## PbNb2S in #44
DFT-PBEsol results
energy of formation: -0.3 eV/atom

## AlScLu2O6 in #87, at 4 GPa
DFT-PBE results
mean electron mass: 0.89 m_e

## Ga3ScO6 in #146, uniaxial [11-20] strain of +0.75%
DFT-PBE results
lattice constant a: 5.129 Å
lattice constant c: 13.81 Å
density: 5.513 g/cm³
mean distance to the nearest neighbour: 1.964 Å
shortest distance from Ga to its first shell of neighbours: 1.943 Å
longest distance from Ga to its first shell of neighbours: 2.152 Å

## ordered Mg0.375Cd0.25Zn0.375S in #35, in the unit cell of Mg3Cd2Zn3Se8
PBE0@PBE results
calculated band gap: 3.4 eV

## In2GaN3 in P3m1
DFT-PBEsol results
energy of formation: -0.1 eV/atom

## BP in #187
HSE06@PBE results
remark: doubtful: the k-points may have missed a band edge, or a crossing of bands
calculated band gap: 1.1 eV
expt.: BP (zinc blende, F-43m): band gap 2.0 eV

## ScYO3 in #156
DFT-HSE06 results
calculated smallest direct gap: 5.624 eV

## siderite (FeCO3) in #167, shear strain of +4.5% between the [1-100] and [0001] directions
DFT-PBEsol results
density of states within about 0.2 eV of the Fermi level: 0.888 states/eV per atom
spin polarisation near the Fermi level: -100 %
largest spin moment on one atom: 3.587 μB
energy relative to the unstrained cell: 2.721 meV/atom
shear stress: 2.093 GPa
expt.: unstrained FeCO3 (calcite type, R-3c): ordered moment 5 μB (for Fe, neutron diffraction)

## SnHfSr2O6 in #87
optB88-vdW results
volume: 14 Å³/atom

## V4Er9B in #63
DFT-PBE results
volume: 24 Å³/atom

## HfSnN2 in #46, in the unit cell of SnGeN2
DFT-PBEsol results
calculated band gap: 0.6 eV

## NiRuTa2Si2 in #166
revPBE results
remark: doubtful
density of states within about 0.2 eV of the Fermi level: 0.237 states/eV per atom

## Mo2Ta in #164
DFT-PBE results
energy of formation: -0.1 eV/atom

## ordered Zr0.5Ti0.5N in #123
DFT-PBE results
volume: 11 Å³/atom

## PtNiAsI in #156, in the unit cell of PdPtAsI
DFT-PBEsol results
calculated band gap: 0.0 eV

## Ta3HfSe8 in #121
SCAN results
calculated band gap: 0.0 eV

## ordered FeSe0.5Te0.5 in #156
DFT-PBE results
calculated band gap: 0.0 eV

## Ge2Bi3SbTe8, nanosheet, under an in-plane biaxial strain of -3%
DFT-PBEsol results
ionization energy: 4.7 eV

## Sr2SnPbO6 in P4/mmm, at 2 GPa
DFT-PBE results
remark: doubtful
density of states within about 0.2 eV of the Fermi level: 0.031 states/eV per atom

## Ga2TeSe, sheet, +3% biaxial strain in its plane
DFT-HSE06 results
remark: doubtful
electron affinity: 4.2 eV

## NiIr2 in #164, in the unit cell of Co2Ni
vdW-DF-C09 results
calculated band gap: 0.0 eV

## Ca6PSbCl6 in P4/mmm
DFT-PBE results
elastic Debye temperature: 329.2 K

## monoclinic BaBiO3 in C2/m
DFT-r2SCAN results
calculated band gap: 0.3 eV

## Li2CdSrH6 in P4/mmm
PET-OMat-S (machine-learned potential) results
remark: doubtful: the cell is unstable against strain in DFT
elastic constant C11: 80.23 GPa
elastic constant C12: 33.47 GPa
elastic constant C13: 17.14 GPa
elastic constant C33: 98.75 GPa
elastic constant C44: -8.82 GPa